First-principles data

According to r2SCAN+U, the (001) surface of Sr3ZnCoO6 (space group C2/c) (ending in Sr over O, from the bulk band edges) has an electron affinity of 2.54 eV.
According to r2SCAN+rVV10, C12H16CaK2N12O16(11-1) surface (space group C2/m) (outermost layer H, subsurface O, from the bulk band edges) has an electron affinity of 1.75 eV.
According to r2SCAN, the (111) surface of Ca2BiO4 (space group Fd-3m) (ending in 1.5 O (out of 4 O) over Bi, from the bulk band edges) has an electron affinity of 4.29 eV.
At the r2SCAN+rVV10 level, C10H12FeN6O2PdS4(10-1) surface (space group P-1) (outermost layer H, subsurface CN (out of CHN), N, 2 H, a half-occupied layer of C, 2 C, a half-occupied layer of H, H, C, N, CH (out of CHN) and HS, from the bulk band edges) shows an electron affinity of 5.06 eV.
At the HSE06 level, the (0001) surface of SrMg2Bi2 (space group P-3m1) (ending in Mg over Bi, from the bulk band edges) shows an electron affinity of 2.81 eV.
According to r2SCAN, the (21-34) surface of La6WO12 (space group R-3) (ending in 2 O over La6WO8, from the bulk band edges) has an electron affinity of 1.50 eV.
At the HSE06 level, AgCuCdGeSe4(101) surface (space group I-4) (outermost layer a half-occupied layer of Cd, subsurface Se, from the bulk band edges) shows an electron affinity of 4.73 eV.
According to HSE06, Y4Hf3O12(01-1) surface (space group P-1) (outermost layer 2 O, subsurface O, from the bulk band edges) has an electron affinity of 1.41 eV.
At the HSE06 level, CsK2Sc(PO4)2(0001) surface (space group P-3m1) (outermost layer a half-occupied layer of Cs, subsurface O, from the bulk band edges) shows an electron affinity of 0.05 eV.
According to r2SCAN+rVV10, the (011) face of SrS3 (strontium trisulfide) (space group Aea2) (outermost layer Sr, subsurface 2 S, from the bulk band edges) has an electron affinity of 2.97 eV.
At the HSE06 level, NiGaCr4Se8(111) surface (space group F-43m) (outermost layer a half-occupied layer of Cr, subsurface Ga, from the bulk band edges) shows an electron affinity of 4.39 eV.
According to HSE06, the (010) surface of BaSrSnSe4 (space group Ama2) (ending in half a plane of Ba over Se, from the bulk band edges) has an electron affinity of 1.98 eV.
According to r2SCAN, quadruple perovskite CaCu3Mn4O12(310) surface (space group Im-3) (outermost layer O, subsurface 2 Mn (out of Cu2Mn2) and O, from the bulk band edges) has an electron affinity of 5.34 eV.
According to HSE06, Ag2CdSnSeS3(111) surface (space group Cm) (outermost layer Ag, subsurface S, from the bulk band edges) has an electron affinity of 5.06 eV.
At the r2SCAN level, ordered In0.5Al0.5N(110) surface (space group I-42d) (outermost layer N, subsurface InAl, from the bulk band edges) shows an electron affinity of 4.02 eV.
At the HSE06 level, the (010) surface of Cu(BF4)2 (space group C2/m) (ending in 2 F over CuB2F4, from the bulk band edges) shows an electron affinity of 5.83 eV.
According to r2SCAN, Sr3NF3(210) surface (space group Pm-3m) (outermost layer SrN (out of Sr2NF), subsurface SrF (out of SrF2) and Sr2NF, from the bulk band edges) has an electron affinity of 0.62 eV.
At the r2SCAN level, the (110) surface of Ag2CdSiS4 (space group Pmn21) (ending in Cd over S, from the bulk band edges) shows an electron affinity of 4.05 eV.
According to r2SCAN, LaScTeO6(10-10) surface (space group P-31c) (outermost layer Sc (out of ScTe), subsurface 2 O, 2 O, Te (out of ScTe) and 2 O, from the bulk band edges) has an electron affinity of 1.98 eV.
At the HSE06 level, wollastonite-type calcium metagermanate(001) surface (outermost layer O, subsurface Ca and GeO, from the bulk band edges) shows an electron affinity of 1.96 eV.
According to r2SCAN, the (100) face of FeGa3 (iron trigallide) (space group P4_2/mnm) (outermost layer 2 Ga, subsurface FeGa2, from the bulk band edges) has an electron affinity of 3.97 eV.
According to HSE06, the (001) face of PaCl5 (protactinium pentachloride) (space group C2/c) (outermost layer Cl, subsurface Cl and PaCl, from the bulk band edges) has an electron affinity of 5.47 eV.
At the HSE06 level, Ag3InGa2Se6(110) surface (space group I-4) (outermost layer 3 Se, subsurface Ag3In2Ga, from the bulk band edges) shows an electron affinity of 4.73 eV.
According to HSE06, perovskite sodium magnesium fluoride(001) surface (space group Pnma) (outermost layer 2 F, subsurface F, from the bulk band edges) has an electron affinity of 0.73 eV.
According to r2SCAN+rVV10, tetragonal thallium monosulfide(110) surface (space group I4/mcm) (outermost layer a half-occupied layer of Tl, subsurface S, from the bulk band edges) has an electron affinity of 3.91 eV.
At the HSE06 level, Ba2MnS3(101) surface (space group Pnma) (outermost layer Ba, subsurface 2 S and BaS, from the bulk band edges) shows an electron affinity of 0.88 eV.
According to r2SCAN, yavapaiite-type SrGe(PO4)2(11-2) surface (space group C2/m) (outermost layer O, subsurface O and 2 O, from the bulk band edges) has an electron affinity of 2.95 eV.
According to HSE06, V2Fe3Ge2(01-12) surface (space group R3m) (outermost layer a half-occupied layer of Fe, subsurface 2 V, from the bulk band edges) has an electron affinity of 3.23 eV.
At the r2SCAN level, YAg(CO3)2(22-1) surface (space group C2/c) (outermost layer O, subsurface O and 2 O, from the bulk band edges) shows an electron affinity of 3.07 eV.
At the r2SCAN+rVV10 level, the (100) surface of C12H8FeN10 (space group C2/m) (ending in H over H, C, C, CH, N and C, from the bulk band edges) shows an electron affinity of 1.79 eV.
At the r2SCAN level, the (111) face of Sr(NO3)2 (strontium nitrate) (space group Pa-3) (outermost layer 3 O, subsurface 3 O and 3 N, from the bulk band edges) shows an electron affinity of 4.42 eV.
According to HSE06, Ca3Ir(CN)3(0001) surface (space group P6_3/m) (outermost layer Ca3Ir(CN)3, subsurface Ca3Ir(CN)3, from the bulk band edges) has an electron affinity of 2.05 eV.